Computed values

## RbAlTe2 (C2/c), on the lattice of CsAlTe2
LC-ωPBE results
computed smallest direct gap: 7.441 eV

## NbV3W2 (P3m1)
DFT (r2SCAN) results
density: 11.38 g/cm³
mean distance to the nearest neighbour: 2.663 Å
lattice constant a: 4.356 Å
lattice constant c: 5.446 Å
mean distance from V to its 14 nearest neighbours: 2.860 Å
mean distance from Nb to its 14 nearest neighbours: 2.876 Å

## RbAg2CuS2 (I4/mmm), on the lattice of RbNa2CuS2
DFT (r2SCAN) results
computed band gap: 0.55 eV

## Ti5Pd (P4/mmm)
PET-OMAD-S (machine-learned potential) results
remark: doubtful: it relaxed to a cell whose proportions differ from the given one's by over 8%
elastic constant C44: 64.51 GPa
Poisson's ratio (Hill average): 0.375
longitudinal speed of sound in a polycrystal: 5.098 km/s
transverse speed of sound in a polycrystal: 2.280 km/s
elastic Debye temperature: 303.2 K